Simulation summary

C10H8O4 (P-1) | HSE | calculated least direct gap 3.42 eV | calculated band gap with spin-orbit coupling 3.37 eV
Au3Na2Si2 (C2/m) | r²SCAN | states at the Fermi level 0.19 per eV per atom
Ca2MnPd7P3 (I-4m2) | r²SCAN | shear modulus 44.8 GPa | Young's modulus 120 GPa | Poisson ratio 0.34 | density 7.39 g/cm³ | hydrostatic bulk modulus 128 GPa | universal anisotropy index 0.06
Rb2HgPdI6 (I4/mmm) | r2SCAN+rVV10 | volume 40.0 Å³ per atom